First-principles data

formula & space group & case & method & calculated VBM–CBM gap [eV] \\
\hline
AlCaPt₂Si (100) surface & P4/nmm, No. 129 & t_film = 12.4 Å & HSE06 & 0.00 \\
CaFe₃O₅ & Cmcm, No. 63 & - & HLE17 & 0.00 \\
Cu₂SiTe₃ & Fdd2, No. 43 & - & HSE06 & 0.79 \\
Y2CuTe & - & (010) film, about 11 Å thick (on the ordered crystal's own axes), with Se for the outermost Te & HSE06 & 0.00 \\
ordered Mg₀.₂Hg₀.₈S₀.₂Te₀.₈ & Cm, No. 8 & - & N12 & 0.00 \\
Ca₂Pd₃Sc & - & (101)-oriented slab, thickness t ≈ 10 Å (ordered-cell indices), Sr substitution at the outermost Ca sites & HSE06 & 0.00 \\
PuTa2Rh9 & P-3m1 & - & MS-PBEl & 0.00 \\
AgGaTe₃Zn & P1, No. 1 & - & HSE06 & 0.90 \\
Ti3CuAl2 & P2/m & (001) surface, 13.7 Å film & r2SCAN+D3(BJ)-ATM & 0.00 \\
K2NaScF6 & - & (100) film, about 12 Å thick, with H for the outermost F & HISS & 4.66 \\
As₄CdIn₂Sn & I4̄2m, No. 121 & - & r2SCAN+D3(BJ) & 0.00 \\
TaNb2CrN2 & P4/nmm & (100) surface, 6.1 Å film & HSE06 & 0.00 \\